Simulation summary

gas-phase bond fission of SOCl₂ yielding SOCl + Cl / r2SCAN-D4//ωB97X-D3(BJ) (remark: not checked against measurements) / bond dissociation energy at 0 K: 2.25 eV
one Ag atom on free-standing monolayer 1H-MoS2 with a vacancy of one Mo and three of its S neighbours (cut from the upper face) / rev-vdW-DF2 on r2SCAN+rVV10 geometries (remark: the same calculation in r2SCAN+rVV10 missed its lab check) / binding energy (at its deepest site, against the free atom, positive if bound): 2.25 eV / energy relative to the free atom (at the transition state for passing through): -1.88 eV / energy relative to an adatom on the pristine sheet (at its deepest site): -1.54 eV / energy relative to an adatom on the pristine sheet (at the transition state for passing through): -1.17 eV
hydrolysis of the Ge-H bond of Ge(SiH₃)F₂-H (SiGe cluster model) in water, 3 further explicit waters, in pure water, associative path / ωB97M-V/C-PCM//B3LYP-D4 (remark: this method missed its lab check; ωB97M-V's barriers for Ge and SiGe are far above those from measured etch rates) / Gibbs energy barrier at 25 °C (largest rise from the reactants or any minimum reached first): 118.7 kJ/mol / log10 of the Eyring rate per bond in s⁻¹ (25 °C, in pure water): -8.0
cleavage of the Si–Ge bond by aqueous OH⁻ in the SiH(SiH₃)₂-GeH₃ cluster model of SiGe, 3 further explicit waters, etchant at 1 mol/L, associative path / ωB97M-V/SMD//B3LYP-D4 (remark: this method missed its lab check; ωB97M-V's barriers for Ge and SiGe are far above those from measured etch rates) / Gibbs energy barrier at 25 °C (largest rise from the reactants or any minimum reached first): 56.8 kJ/mol / log10 of the Eyring rate per bond in s⁻¹ (25 °C, 1 mol/L of etchant): 2.8 / log10 of the second-order Eyring rate constant per bond in L mol⁻¹ s⁻¹ (25 °C, dilute limit): 2.8
InGaZnO₄ (amorphous, quench rate = 270 K/ps), Ga atom (bonded to 4 O at 1.82 to 1.89 Å), defect-free, quenched sample 5 / r2SCAN with semicore states (remark: such values missed their lab check; a learned potential made the glass) / quadrupole coupling C_Q of ⁷¹Ga: -17.1 MHz
Sb_5 cluster on bare TaN(100) with a distorted cubic structure of the substrate, lowest flat-lying form / DFT (PBEsol) (remark: a soft, vacancy-free slab, unlike the real crystal) / shortest Sb-Sb distance within the cluster: 2.82 Å / shortest distance to a surface Ta atom: 2.79 Å / net Bader charge on the cluster: -1.12 e / net Hirshfeld spin moment on the cluster: 0.0 μB / adhesion energy against the free cluster frozen in this shape (positive if bound): 8.66 eV
the gas-phase dissociative ionization e⁻ + Hdmpd → dmpd + H⁺ + 2 e⁻, parent molecule: 2,4-dimethyl-1,3-pentadiene, dmpd: 2,4-dimethylpentadienyl radical / r2SCAN-D4//ωB97X-D3(BJ) / thermochemical threshold energy at 0 K: 16.87 eV
As2Se3 (C2/m), Sn on Se's site, on the 4i site with 3 As neighbours at a mean 2.64 Å / r2SCAN+rVV10 / distance from the Sn atom to its nearest neighbour, As (charge 0): 2.74 Å / displacement of the Sn atom from the lattice site (charge 0): 0.18 Å / distance from the Sn atom to its nearest neighbour, As (charge -2): 2.70 Å / displacement of the Sn atom from the lattice site (charge -2): 0.24 Å
NH₂ on the bare titanium (0001) surface, coverage 0.84 per nm², intact / vdW-DF2 (remark: at best metastable, as a reacted form is lower in r2SCAN+rVV10) / shortest bond from adsorbate N to surface Ti: 2.20 Å
gas-phase reaction AuMe(NH3) → AuMe + NH3 / a collision-limit estimate on ωB97M-V//PBE0-D3(BJ) (remark: not checked against measurements) / log10 of an upper bound on the high-pressure rate constant in s⁻¹ (200 °C): 3.6 / log10 of an upper bound on the high-pressure rate constant in s⁻¹ (300 °C): 5.9 / log10 of an upper bound on the high-pressure rate constant in s⁻¹ (400 °C): 7.5
otherwise hydrogen-terminated Ge(001) 2x1 surface, reaction Cl* + H* → HCl(g) (recombinative desorption; both atoms leave one Ge atom) with both atoms from the first of two neighbouring top atoms that aren't dimerised (GeH-Cl and GeH-H), 2.56 nm² cell / transition-state theory on ωB97M-V//r2SCAN+rVV10 (remark: r2SCAN+rVV10 missed its lab check on barriers) / log10 of the rate constant of crossing the barrier in s⁻¹ (300 °C): -5.1 / log10 of the rate constant of crossing the barrier in s⁻¹ (400 °C): -2.3 / log10 of the rate constant of crossing the barrier in s⁻¹ (500 °C): -0.2
the reaction NH3* → NH2* + H* on Ru(0001) precovered with 1.9 (Cp) per nm², 1.59 nm² cell / RPBE//rev-vdW-DF2 (remark: the clean surface's cell may differ in width) / energy of the transition state less that on the clean surface, both relative to the gas: 0.23 eV
2L PtSe₂ with antiparallel AbC-AcB stacking order, at -4% biaxial strain, sites lettered from the bottom, anions in capitals / HSE06 on r2SCAN+rVV10 geometries (remark: not checked against measurements) / valence band maximum relative to the vacuum above (at Γ): -5.593 eV / share of the valence band maximum on layer 1 from the bottom: 79 % / share of the valence band maximum on layer 2 from the bottom: 21 % / conduction band minimum relative to the vacuum above (at 0.73 of the way from Γ to K): -4.295 eV / share of the conduction band minimum on layer 1 from the bottom: 36 % / share of the conduction band minimum on layer 2 from the bottom: 64 %
anatase TiO2 with 1 Al for Ti and 1 F for O in 8 formula units, lowest arrangement found, stress-free, space group Cm / DFT (PBEsol) (remark: not checked against measurements) / calculated band gap: 2.13 eV
amorphous indium gallium oxide with an atomic In:Ga ratio of 1:5, Ga atom (neighbours O at 1.86, 1.89, 1.98 and 2.03 Å; H at 1.69 Å; nearest metal Ga at 2.96 Å; 1.69 Å from the defect) at an O vacancy holding one H (charge +1; as H on metal; the missing O was bonded to 1 In and 3 Ga; nearest metals Ga at 2.0 Å, In at 2.3 Å, Ga at 2.4 Å, Ga at 2.9 Å and In at 3.6 Å) / LAK ΔSCF on r2SCAN geometries (remark: not checked against measurements; a learned potential made the glass; without the cell's charged background, about 0.2 eV higher per unit of positive charge) / core-level Ga 2p binding-energy shift (relative to its element's mean in the defect-free film): -0.09 eV
rutile TiO2 with 2 La for Ti and 1 O vacancy in 8 formula units, lowest arrangement found, (001) film at 0% biaxial strain, space group P1 / r2SCAN+rVV10 (remark: not checked against measurements; the rutile cell is partly reconstructed) / share of O in the valence band edge: 0.96 / share of Ti in the conduction band edge: 0.89 / share of O in the conduction band edge: 0.10